Calculated properties

trigonal Bi5SbTe6 (space group P3m1) was studied in PBE+D3(BJ), where its lattice constant a equals 4.402 angstrom and its unit-cell parameter c equals 23.75 angstrom.
Within r2SCAN meta-GGA, sulfur substituting for carbon (S_C) (next to 1 Hf, 2 Nb and 3 Ta) in monoclinic NbTa2Hf2C5 (space group C2/m) (1 in 15) is found to have a lattice constant a of 10.75 angstrom, a cell parameter along the b axis of 3.232 angstrom, a unit-cell parameter c of 7.930 angstrom, a mean dopant–neighbour distance over the 6 closest atoms of 2.480 angstrom and a change in cell volume per atom of 2.959 %.
rhombohedral GeSi2N4 (space group R3m) was studied in r2SCAN meta-GGA, where its lattice constant a equals 5.573 angstrom and its unit-cell parameter c equals 13.72 angstrom.
Within DFT (PBEsol), cadmium substituting for indium (Cd_In) in rhombohedral GaInS3 (space group R32) (1 in 6) is found to have a lattice constant a of 6.360 angstrom, a unit-cell parameter c of 17.11 angstrom, a mean dopant–neighbour distance over the 6 closest atoms of 2.636 angstrom and a change in cell volume per atom of 0.028 %.